Q: What does HISS give for the B<sub>Ga</sub>–Vac<sub>Ga</sub> center in wurtzite GaN (P6<sub>3</sub>mc, hexagonal) (total magnetic moment 3 μB for q = 0 and 2 μB for q = -1, metastable configuration at q = -1) (remark: the spin is unsure; such values missed their lab check)?
A: The classical (Franck-Condon) emission energy for radiative electron capture at charge 0 is 1.46 eV, the vertical electron photoionization energy of the defect in charge state -1 is 2.87 eV, the vertical emission energy for radiative capture of a hole by the defect in charge state -1 is 1.19 eV and the vertical excitation energy from the VBM to the defect level, initial charge state 0 is 2.60 eV.

Q: What does DD-r2SCAN give for Rh<sub>i</sub> in monoclinic HfO<sub>2</sub> (total magnetic moment 0 μB for q = +1 and 1 μB for q = 0) (remark: one charge is never the lowest (negative U); the host also self-traps holes; such values missed their lab check)?
A: The vertical emission energy for radiative capture of a hole by the defect in charge state 0 is 3.17 eV and the vertical excitation energy from the VBM to the defect level, initial charge state +1 is 6.39 eV.

Q: What does hybrid DFT (HSE06) give for As<sub>O</sub> in β-Ga<sub>2</sub>O<sub>3</sub> (C2/m, monoclinic) (at the O site with 4 Ga neighbors (average distance 2.01 Å), spin moment 1 μB in the +4 charge state and 0 μB in the +3 charge state) (remark: it has rearranged away from the named sites; one charge is never the lowest (negative U); an unsure charge correction; such energies were too low in their lab check)?
A: The classical (Franck-Condon) emission energy for radiative electron capture at charge +4 is 0.90 eV and the vertical electron photoionization energy of the defect in charge state +3 is 4.01 eV.

Q: What does DFT (r2SCAN) give for Y on Al's site in α-Al2O3 (R-3c) (net spin 1 μB at charge +1 and 0 μB at charge 0) (remark: one charge would lose its carrier to a band; depends on the cell's size; such energies were too low in their lab check)?
A: The classical (Franck-Condon) emission energy for radiative electron capture at charge +1 is 6.72 eV and the vertical excitation energy from the VBM to the defect level, initial charge state +1 is 0.43 eV.

Q: What does DFT (r2SCAN) give for Cu<sub>Hf</sub> in HfO<sub>4</sub>Zr (Pc, monoclinic) (total magnetic moment 1 μB for q = -2 and 0 μB for q = -3) (remark: the host also self-traps holes; such energies were too low in their lab check)?
A: The vertical emission energy for radiative capture of a hole by the defect in charge state -3 is 1.66 eV and the vertical excitation energy from the VBM to the defect level, initial charge state -2 is 3.99 eV.

Q: What does hybrid DFT (HSE06) give for interstitial Cd in diamond cubic Si (Fd-3m) (net spin 1 μB at charge +1 and 0 μB at charge 0, in a metastable form at charge 0) (remark: one charge is never the lowest (negative U); such energies were too low in their lab check)?
A: The classical (Franck-Condon) emission energy for radiative electron capture at charge +1 is 0.22 eV, the vertical electron photoionization energy of the defect in charge state 0 is 0.24 eV, the vertical emission energy for radiative capture of a hole by the defect in charge state 0 is 0.90 eV and the vertical excitation energy from the VBM to the defect level, initial charge state +1 is 0.92 eV.

Q: What does hybrid DFT (HSE06) give for Ni<sub>Si</sub> in 4H-CSi (at the h site of Si, total magnetic moment 1 μ_B for q = +1 and 2 μ_B for q = 0) (remark: such energies were too low in their lab check)?
A: The classical (Franck-Condon) emission energy for radiative electron capture at charge +1 is 2.44 eV, the vertical electron photoionization energy of the defect in charge state 0 is 3.01 eV, the vertical emission energy for radiative capture of a hole by the defect in charge state 0 is 0.13 eV and the vertical excitation energy from the VBM to the defect level, initial charge state +1 is 0.70 eV.

Task: estimate the hybrid DFT (HSE06) result for Pt on Ge's site in diamond-cubic Ge (Fd-3m) (net spin 1 μB at charge +1 and 0 μB at charge 0) (remark: the spin is unsure; such energies were too low in their lab check).
Answer: classical (Franck-Condon) emission energy for radiative electron capture at charge +1 0.64 eV and vertical excitation energy from the VBM to the defect level, initial charge state +1 0.16 eV

Task: estimate the HISS result for C<sub>i</sub> in zinc-blende GeSi (ordered compound, not a random alloy, M<sub>tot</sub>(q = +1) = 1 μB, M<sub>tot</sub>(q = 0) = 0 μB) (remark: such values missed their lab check).
Answer: classical (Franck-Condon) emission energy for radiative electron capture at charge +1 0.76 eV, vertical electron photoionization energy of the defect in charge state 0 1.04 eV, vertical emission energy for radiative capture of a hole by the defect in charge state 0 0.31 eV and vertical excitation energy from the VBM to the defect level, initial charge state +1 0.59 eV

Q: What does hybrid DFT (HSE06) give for the Hf<sub>Si</sub>–H<sub>i</sub> center in alpha-quartz O<sub>2</sub>Si (total magnetic moment 0 μB for q = +1 and 1 μB for q = 0) (remark: one charge is never the lowest (negative U); such energies were too low in their lab check)?
A: The classical (Franck-Condon) emission energy for radiative electron capture at charge +1 is 0.53 eV, the vertical electron photoionization energy of the defect in charge state 0 is 4.11 eV, the vertical emission energy for radiative capture of a hole by the defect in charge state 0 is 3.71 eV and the vertical excitation energy from the VBM to the defect level, initial charge state +1 is 7.29 eV.

Task: estimate the hybrid DFT (HSE06) result for Mn on La's site in hexagonal La2O3 (P-3m1) (net spin 4 μB at charge 0 and 5 μB at charge -1) (remark: a lower electronic state was found; the host also self-traps holes; such energies were too low in their lab check).
Answer: vertical emission energy for radiative capture of a hole by the defect in charge state -1 0.41 eV and vertical excitation energy from the VBM to the defect level, initial charge state 0 4.79 eV

Q: What does DFT (r2SCAN) give for Rh<sub>Zr</sub> in monoclinic O<sub>2</sub>Zr (P2<sub>1</sub>/c, monoclinic) (total magnetic moment 1 μB for q = 0 and 0 μB for q = -1) (remark: such energies were too low in their lab check)?
A: The classical (Franck-Condon) emission energy for radiative electron capture at charge 0 is 2.05 eV and the vertical electron photoionization energy of the defect in charge state -1 is 3.51 eV.

Task: estimate the DD-r2SCAN result for the Vac<sub>N</sub>–Vac<sub>Si</sub> center in beta-N<sub>4</sub>Si<sub>3</sub> (N site, CN = 3 (Si), d<sub>avg</sub> = 1.73 Å, M = 1 μB (q = 0), 0 μB (q = -1), metastable at q = -1) (remark: such values missed their lab check).
Answer: classical (Franck-Condon) emission energy for radiative electron capture at charge 0 3.65 eV, vertical electron photoionization energy of the defect in charge state -1 5.53 eV, vertical emission energy for radiative capture of a hole by the defect in charge state -1 1.42 eV and vertical excitation energy from the VBM to the defect level, initial charge state 0 3.30 eV

Q: What does DD-r2SCAN give for Zn on Ga's site next to interstitial H in InGaZnO4 (P2/m) (with its cations ordered, net spin 1 μB at charge +1 and 0 μB at charge 0) (remark: such values missed their lab check)?
A: The classical (Franck-Condon) emission energy for radiative electron capture at charge +1 is 2.04 eV and the vertical excitation energy from the VBM to the defect level, initial charge state +1 is 2.04 eV.

Task: estimate the DFT (r2SCAN) result for Be on Al's site next to a vacancy of Al in wurtzite AlN (P63mc) (net spin 2 μB at charge +2 and 1 μB at charge +1) (remark: the same atoms are lower as another defect; such energies were too low in their lab check).
Answer: classical (Franck-Condon) emission energy for radiative electron capture at charge +2 4.08 eV and vertical excitation energy from the VBM to the defect level, initial charge state +2 0.82 eV